{"compound": "Tl3AsSe3", "space_group": "R3m, no. 160", "system": "pressurized to 3 GPa", "method": "GW (G0W0@PBE)", "calculated band gap [eV]": 0.60, "lab value": "Tl3AsSe3 (R3m) at ambient pressure: band gap 1.3 eV"}
{"compound": "zincblende GaN", "space_group": "F-43m, no. 216", "method": "GW (G0W0@PBE)", "calculated band gap [eV]": 2.73, "lab value": "band gap 3.28 eV (zincblende, 0 K)"}